Computed values

an unsupported 5-cation-layer Hf₀.₅Zr₀.₅O₂ (101) slab cleaved from the tetragonal P42/nmc phase (Miller indices referred to a 3.6 × 3.6 × 5.2 Å cell, alternating Hf and Zr planes, under +1.5% biaxial strain, clean surfaces) was studied in r2SCAN+rVV10 (remark: not checked against measurements; it may have no barrier to the lower form; only metastable), where its mean cation Bader charge in cation layer 1 (counted from the polarization's positive face) equals 2.65 e, its mean cation Bader charge in cation layer 2 (counted from the polarization's positive face) equals 2.68 e, its mean cation Bader charge in cation layer 3 (counted from the polarization's positive face) equals 2.68 e, its mean cation Bader charge in cation layer 4 (counted from the polarization's positive face) equals 2.68 e and its mean cation Bader charge in cation layer 5 (counted from the polarization's positive face) equals 2.64 e. a free-standing (-111) film of 5 cation layers cut from monoclinic (P21/c) HfO2 (2×1 cell, bare) was studied in r2SCAN+rVV10 (remark: not checked against measurements), where its mean cation Bader charge in cation layer 1 (counted from the surface, mean of both faces) equals 2.62 e, its mean cation Bader charge in cation layer 2 (counted from the surface, mean of both faces) equals 2.66 e and its mean cation Bader charge in cation layer 3 (counted from the surface, mean of both faces) equals 2.66 e. Within r2SCAN+rVV10, a free-standing (111) film of 6 cation layers cut from polar orthorhombic (Pca21) ZrO2 (polar axis c, bare) (remark: not checked against measurements) is found to have a mean cation Bader charge in cation layer 1 (counted from the polarization's positive face) of 2.64 e, a mean cation Bader charge in cation layer 2 (counted from the polarization's positive face) of 2.68 e, a mean cation Bader charge in cation layer 3 (counted from the polarization's positive face) of 2.68 e, a mean cation Bader charge in cation layer 4 (counted from the polarization's positive face) of 2.68 e, a mean cation Bader charge in cation layer 5 (counted from the polarization's positive face) of 2.69 e and a mean cation Bader charge in cation layer 6 (counted from the polarization's positive face) of 2.65 e.